With vdW-DF-C09, we obtain for Cu2Zn [I4/mmm] (on the lattice of MgCu2) an electronic DOS in a window of about ±0.2 eV centered on the Fermi energy of 0.291 states/eV per atom.
Calculations on WNbS4 [Cm] (-1% biaxial strain in the (100) plane) with r²SCAN+D3(BJ) yield an electronic DOS in a window of about ±0.2 eV centered on the Fermi energy of 0.413 states/eV per atom, an energy relative to the unstrained structure of 3.569 meV per atom and a ⟨σ∥⟩ (tension positive) of -2.914 GPa.
Calculations on AlCd3 [P4/mmm] with DFT (PBE) yield an electronic DOS in a window of about ±0.2 eV centered on the Fermi energy of 0.338 states/eV per atom.
Calculations on TaPb2CGe2 [P3m1] with DFT (PBE) yield an electronic DOS in a window of about ±0.2 eV centered on the Fermi energy of 0.522 states/eV per atom.
With rSCAN, we obtain for BiSnCuCo [P3m1] an electronic DOS in a window of about ±0.2 eV centered on the Fermi energy of 0.588 states/eV per atom.
With DFT (PBE), we obtain for ordered PdSe0.5Te0.5 [P-6m2] (+2% biaxial strain in the (11-20) plane) an electronic DOS in a window of about ±0.2 eV centered on the Fermi energy of 0.531 states/eV per atom, an energy relative to the unstrained structure of 3.346 meV per atom and a ⟨σ∥⟩ (tension positive) of 1.363 GPa.
Calculations on a sheet of VGe2As with DFT (PBEsol) yield an electronic DOS in a window of about ±0.2 eV centered on the Fermi energy of 0.404 states/eV per atom.
With DFT (r2SCAN), we obtain for SnLa3 [Pm-3m] an electronic DOS in a window of about ±0.2 eV centered on the Fermi energy of 1.294 states/eV per atom and an average Fermi velocity of 3.413 10⁵ m/s.
With revTPSS, we obtain for PtPdSbAs [P3m1] an electronic DOS in a window of about ±0.2 eV centered on the Fermi energy of 0.531 states/eV per atom and an average Fermi velocity of 6.255 10⁵ m/s.
With DFT (PBE), we obtain for CuAg2Ge [P3m1] (at 5 GPa) an electronic DOS in a window of about ±0.2 eV centered on the Fermi energy of 0.325 states/eV per atom.
With DFT-LDA, we obtain for AgCuZn2 [P4/mmm] an electronic DOS in a window of about ±0.2 eV centered on the Fermi energy of 0.255 states/eV per atom and an average Fermi velocity of 11.97 10⁵ m/s.
With r²SCAN+rVV10, we obtain for WSSe [P3m1] an electronic DOS in a window of about ±0.2 eV centered on the Fermi energy of 0.356 states/eV per atom and an average Fermi velocity of 3.975 10⁵ m/s.
With DFT (PBE), we obtain for Sn2CGe [P3m1] an electronic DOS in a window of about ±0.2 eV centered on the Fermi energy of 0.225 states/eV per atom.
With DFT (PBEsol), we obtain for Hf2S [P63/mmc] (at 8 GPa) (remark: doubtful: the average over energy may be far from the value at the Fermi level itself, and can even change the other way) an electronic DOS in a window of about ±0.2 eV centered on the Fermi energy of 0.406 states/eV per atom.
Calculations on W2Si3C5 [I-4m2] with DFT (PBEsol) (remark: doubtful: the average over energy may be far from the value at the Fermi level itself, and can even change the other way) yield an electronic DOS in a window of about ±0.2 eV centered on the Fermi energy of 0.328 states/eV per atom.
With revPBE, we obtain for B2 RhTi [Pm-3m] an electronic DOS in a window of about ±0.2 eV centered on the Fermi energy of 1.498 states/eV per atom and an energy difference ΔE with respect to the P-6m2 phase of -260.9 meV per atom.
With DFT (PBE), we obtain for rock-salt lanthanum monosulfide [Fm-3m] (at 0.5 GPa) an electronic DOS in a window of about ±0.2 eV centered on the Fermi energy of 0.461 states/eV per atom and an average Fermi velocity of 8.700 10⁵ m/s.
With PBE+D3(BJ), we obtain for NbWSSe3 [P3m1] (+1% biaxial strain in the (0001) plane) an electronic DOS in a window of about ±0.2 eV centered on the Fermi energy of 0.456 states/eV per atom.
With DFT (r2SCAN), we obtain for ordered Ta0.5Nb0.5C [P4/mmm] an electronic DOS in a window of about ±0.2 eV centered on the Fermi energy of 0.324 states/eV per atom and an average Fermi velocity of 8.960 10⁵ m/s.
Calculations on NiCoLa2Se6 [R-3] (+3% shear strain between [1-100] and [0001]) with DFT (PBE) yield an electronic DOS in a window of about ±0.2 eV centered on the Fermi energy of 0.595 states/eV per atom, a degree of spin polarisation around EF of -13.18 %, a maximum site-projected spin moment of 0.381 Bohr magnetons, an energy relative to the unstrained structure of 0.949 meV per atom and a τ_shear of 0.470 GPa.
With DFT-LDA, we obtain for Zr2SnTe6 [P-3m1] (on the lattice of SnPt2Te6) an electronic DOS in a window of about ±0.2 eV centered on the Fermi energy of 0.417 states/eV per atom.
With SCAN, we obtain for RuZrPb2O6 [Fm-3m] (on the lattice of Ba2ZrRuO6) an electronic DOS in a window of about ±0.2 eV centered on the Fermi energy of 0.631 states/eV per atom and a maximum site-projected spin moment of 0.000 Bohr magnetons.
With DFT (r2SCAN), we obtain for CuPdCoFe3 [Amm2] an electronic DOS in a window of about ±0.2 eV centered on the Fermi energy of 0.600 states/eV per atom, a degree of spin polarisation around EF of -51.68 % and a maximum site-projected spin moment of 3.038 Bohr magnetons.
With PW91, we obtain for Sn [Fm-3m] an electronic DOS in a window of about ±0.2 eV centered on the Fermi energy of 0.546 states/eV per atom, an average Fermi velocity of 14.38 10⁵ m/s, a Hill-averaged shear modulus GH of 5.47 GPa, an aggregate Young's modulus Y (VRH) of 15.80 GPa, an elastic modulus C11 of 47.71 GPa and an elastic modulus C12 of 46.15 GPa. As measured, Sn (β (tetragonal), I41/amd) has a Young's modulus of 44 GPa. As measured, Sn (β, I41/amd) has a shear modulus of 18.4 GPa (293 K).
With PBEsol+D3, we obtain for Hg2AsI [R3m] an electronic DOS in a window of about ±0.2 eV centered on the Fermi energy of 0.090 states/eV per atom.
With DFT (PBE), we obtain for SnLiC3 [P4mm] (on the lattice of LiSnO3) an electronic DOS in a window of about ±0.2 eV centered on the Fermi energy of 0.319 states/eV per atom.
With DFT-LDA, we obtain for PbGeSe3 [R3m] (on the lattice of PbSiSe3) an electronic DOS in a window of about ±0.2 eV centered on the Fermi energy of 0.329 states/eV per atom.
Calculations on AgRuWTi [P4mm] (on the lattice of TiWRuCu) with DFT (PBE) yield an electronic DOS in a window of about ±0.2 eV centered on the Fermi energy of 0.597 states/eV per atom, an average Fermi velocity of 3.220 10⁵ m/s, a ħω_p (directional average) of 3.619 eV, a Drude ħω_p (ab-plane component) of 4.041 eV, a ħω_p,c of 2.574 eV and a direction-averaged resistivity scaling figure of merit (ρ0λ) of 14.90 10⁻¹⁶ Ω m².
Calculations on Fe3Ta [Fm-3m] with DFT (PBE) yield an electronic DOS in a window of about ±0.2 eV centered on the Fermi energy of 0.490 states/eV per atom, an average Fermi velocity of 3.272 10⁵ m/s, a degree of spin polarisation around EF of 11.35 %, a Hill-averaged shear modulus GH of 83.69 GPa, an aggregate Young's modulus Y (VRH) of 222.0 GPa and an elastic modulus C11 of 290.6 GPa.
Calculations on Pb2Ge2Se3Te3 [Cm] with AM05 yield an electronic DOS in a window of about ±0.2 eV centered on the Fermi energy of 0.481 states/eV per atom.
Calculations on AgAuMg6 [P4/mmm] (on the lattice of Mg6AuCu) with WC yield an electronic DOS in a window of about ±0.2 eV centered on the Fermi energy of 0.327 states/eV per atom.
Calculations on ZrCo2CaO6 [P4/mmm] with DFT (PBEsol) (remark: doubtful) yield an electronic DOS in a window of about ±0.2 eV centered on the Fermi energy of 0.417 states/eV per atom.